Computed values

Compound	Space group	Case	Theory	Remark	Result
w-AlN	-	gallium–vacancy defect pair (Ga_Al–Va_Al), charge 0, spin 3/2, about Cs symmetry, nucleus: N with 3 Al at 1.86 to 1.88 Å, with the most spin, mean of 2 alike	HSE06 hybrid DFT	-	a_iso(¹⁴N) 10.5 MHz; dipolar hyperfine coupling T of ¹⁴N (A∥ = A_iso + 2T) 10.8 MHz; ¹⁴N nuclear quadrupole coupling constant 4.69 MHz; nuclear quadrupole coupling asymmetry η 0.03; atomic spin population (Voronoi partitioning) 0.706 electrons; s-projected spin magnetization within the atom's PAW sphere 0.020 electrons
c-BN	-	copper substituting for boron, charge +1, spin 3/2, about Td symmetry, nucleus: N with 3 B at 1.54 Å and 1 Cu at 1.80 Å, 1.8 Å from the atom with the most spin, mean of 4 alike	DD-PBE0 on HSE06 geometries	-	a_iso(¹⁴N) 5.92 MHz; dipolar hyperfine coupling T of ¹⁴N (A∥ = A_iso + 2T) 6.66 MHz; ¹⁴N nuclear quadrupole coupling constant 1.34 MHz; atomic spin population (Voronoi partitioning) 0.376 electrons
wurtzite GaN	P6_3mc	arsenic–cadmium defect pair (As_N–Cd_Ga), charge 0, spin 1/2, about Cs symmetry, nucleus: N with 3 Ga at 1.90 to 1.92 Å and 1 Cd at 2.12 Å, 3.47 Å from the atom with the most spin, mean of 3 alike	r²SCAN on HSE06 geometries	in a test radical the isotropic part was over 25% off the all-electron value	a_iso(¹⁴N) 6.62 MHz; dipolar hyperfine coupling T of ¹⁴N (A∥ = A_iso + 2T) 3.89 MHz
β-Si3N4	-	silver substituting for silicon, charge -1, spin 1, about Cs symmetry, nucleus: N with 3 Si at 1.72 to 1.74 Å, 4.62 Å from the atom with the most spin	r²SCAN on HSE06 geometries	in a test radical the isotropic part was over 25% off the all-electron value	a_iso(¹⁴N) 4.32 MHz; dipolar hyperfine coupling T of ¹⁴N (A∥ = A_iso + 2T) 1.45 MHz
Si2N2O	Cmc21	Mn on Si's site, charge +1, spin 1, about C1 symmetry, nucleus: N with 1 Mn at 1.76 Å and 2 Si at 1.76 Å, 1.76 Å from the atom with the most spin, the lower in isotropic coupling's size of 2 such	PBEsol on HSE06 geometries	-	a_iso(¹⁴N) -2.10 MHz; dipolar hyperfine coupling T of ¹⁴N (A∥ = A_iso + 2T) -1.91 MHz; atomic spin population (Voronoi partitioning) 0.099 electrons